{"compound": "Fr2KGdI6", "space_group": "Fm-3m", "method": "r²SCAN+rVV10", "formation enthalpy [eV/atom]": -1.7}
{"compound": "NbRhIrIn", "space_group": "I-4m2", "method": "DFT (r2SCAN)", "formation enthalpy [eV/atom]": -0.5}